Simulation summary

Sr2NAt in R-3m, rhombohedral
functional: r²SCAN shifted to the HSE06 gap + spin-orbit coupling
long-wavelength index of refraction: 2.35
ε∞: 5.51
refractive index n (λ = 589 nm): 2.57
optical birefringence (λ → ∞): 0.061
refractive-index anisotropy at 589 nm: 0.050
direct absorption onset at α = 1 μm⁻¹: 2.51 eV

RhSbTe in Pca21, orthorhombic
functional: DFT-r2SCAN
number of electrons in occupied 5s states per Te atom: 1.8
centre of gravity of the occupied Te 5s states with respect to the top of the valence band: -11.64 eV
number of electrons in occupied 5p states per Te atom: 4.1
centre of gravity of the occupied Te 5p states with respect to the top of the valence band: -3.40 eV

BaBi7Ti6O24 in P1
functional: DFT-r2SCAN
main component Vzz of the EFG tensor at Ba: -2.09 ×10²¹ V/m²
EFG asymmetry (Ba): 0.92
magnitude of CQ(Ba): 11.9 MHz
position of the highest-frequency peak in the barium NQR spectrum: 6.75 MHz

Zr3Pt4 in R-3
functional: DFT-r2SCAN
avg. Bader vol. (Zr): 12.7 Å³
avg. Bader vol. (Pt): 22.3 Å³